DFT results

## Y3ZnAl2 intermetallic in P-3m1, trigonal, (10-10) surface plane, film 4.4 angstroms in thickness
LDA results
theoretical bandgap energy: 0.00 eV